## Ru (0001), bare, reaction [C4H9S]* + Hf(OtBu)4 → OtBu* + [C4H9S]Hf(OtBu)3 (Hf(OtBu)4 = tetrakis(tert-butoxo)hafnium) at a full inhibitor layer of butanethiol (bound by BuSH → C4H9S* + ½ H2; 5.7 per nm²), less one molecule per cell,, 1.57 nm² cell, gas at 10 Pa
transition-state theory on optB88-vdW//r2SCAN+rVV10 results
remark: not checked against measurements; a surface atom is drawn up, over an unknown barrier; an inhibitor lifts off the surface, over an unknown barrier; from a constrained structure, not a true saddle; the final products' energy is unknown; with estimated vibrations
log10 of the net rate per site in s⁻¹ at 150 °C, ignoring competing reactions: -65.1
log10 of the net rate per site in s⁻¹ at 250 °C, ignoring competing reactions: -53.6
log10 of the net rate per site in s⁻¹ at 350 °C, ignoring competing reactions: -45.9